In3SnSe4 (I4/mmm) by r2SCAN+rVV10 -> CIE 1976 lightness 64, redness (a*) 2, CIELAB b* (+ yellow, − blue) -15, chroma C* 15
Ca2MgO3 (Immm) by r²SCAN -> energy separation between the two highest valence bands 0.00 eV